zircon-type ytterbium vanadate by vdW-DF-cx => magnetic moment 0.2 μB/atom
AlB2-type uranium diboride by LAK => magnetic moment 0.5 μB/atom
EuCdGeS4 [Ama2] by HSEsol (remark: in its own antiferromagnetic order) => magnetic moment 0.0 μB/atom
gadolinium orthoaluminate perovskite [No. 62] by rev-vdW-DF2 (remark: in its own antiferromagnetic order) => magnetic moment 0.0 μB/atom
theta-Fe4Al13 [C2/m] by optB86b-vdW => magnetic moment 0.0 μB/atom
hexagonal CeNi₂Al₃ [No. 191] by HSE06+D3 (remark: in its own antiferromagnetic order) => magnetic moment 0.0 μB/atom
BaFe2Se3 [Pnma] by BEEF-vdW (remark: in its own antiferromagnetic order) => magnetic moment 0.0 μB/atom
δ-molybdenum mononitride [No. 186] by HSE => magnetic moment 0.0 μB/atom
cubic KOs₂O₆ [No. 227] by BLYP => magnetic moment 0.0 μB/atom
orthorhombic LuCoC₂ [No. 38] by vdW-DF-cx => magnetic moment 0.0 μB/atom
KYbW2O8 [C2/c] by r2SCAN+rVV10 (remark: in its own antiferromagnetic order) => magnetic moment 0.0 μB/atom
hexagonal lutetium manganite [No. 185] by HSEsol => magnetic moment 0.3 μB/atom
cubic Co₂MnGe [No. 225] by RPBE => magnetic moment 1.2 μB/atom [measured: saturation moment per atom = 1.28 μB]
HgCr2S4 [Fd-3m] by rVV10 => magnetic moment 0.9 μB/atom [measured: saturation moment per atom = 0.764 μB (spinel)]
cubic ScRh₃ [No. 221] by rev-vdW-DF2 => magnetic moment 0.0 μB/atom
Cd2Re2O7 [Fd-3m] by BEEF-vdW (remark: in its own antiferromagnetic order) => magnetic moment 0.0 μB/atom
hexagonal Mn₅Si₃ [No. 193] by HSEsol => magnetic moment 1.9 μB/atom
monoclinic K₂EuGeSe₅ [No. 14] by revPBE (remark: it relaxed far from the starting structure; in its own antiferromagnetic order) => magnetic moment 0.0 μB/atom
hexagonal NbCo₃ [No. 186] by r2SCANh => magnetic moment 1.4 μB/atom [measured: NbCo3 (C15, Fd-3m): saturation moment per atom = 0.128 μB]
rutile-type ruthenia by revPBE+D3 => magnetic moment 0.0 μB/atom
GdB6 [Pm-3m] by HSE (remark: in its own antiferromagnetic order) => magnetic moment 0.0 μB/atom
cubic thallium manganese trichloride by optB86b-vdW (remark: in its own antiferromagnetic order) => magnetic moment 0.0 μB/atom
Ni31Si12 [P321] by MS2 => magnetic moment 0.0 μB/atom
FePS3 [C2/m] by rev-vdW-DF2 => magnetic moment 0.0 μB/atom